Computed values

HfSn2GeO8 (Pmmm), -1.6% (100) biaxial strain; PBE0@PBE; calculated band gap 3.92 eV
Ge3Si (P3m1); AM05; calculated band gap 0.00 eV
HfTiZr2O8 (P-1), +3% (001) biaxial strain; r²SCAN; calculated band gap 2.84 eV
Ga3Al3As2PSb3 (P31m), ordered P31m structure with 67% unlike-atom pairs; PBEsol0; calculated band gap 1.50 eV
SrAl2ZrO6 (I-42m), at 5 GPa; HSE06@PBE; calculated band gap 4.72 eV
Hg2Cd4Se3Te3 (P3m1); r²SCAN+D3(BJ); calculated band gap 0.00 eV
WMoC2 (Pmm2), +1.6% [010] uniaxial strain; MS2; calculated band gap 0.00 eV [lab value: unstrained WMoC2 (hexagonal, P-6m2): band gap = 0 eV (a metal, no gap)]
MoCrSb4 (P2/m), -1.5% biaxial strain in the (001) plane; GGA-PBEsol; calculated band gap 0.00 eV